DFT results

crystal  space group  case  method  remark  ΔE<sub>RPA</sub> for N<sub>2</sub> evolution [eV per molecule]
magnesium tungsten nitride (Mg<sub>3</sub>WN<sub>4</sub>)  Pmn2<sub>1</sub>, No. 31  reaction: release_N2  the RPA on a reaction (on r2SCAN's orbitals, with some energies from r2SCAN+rVV10)  with the correction of another form of a product  1.72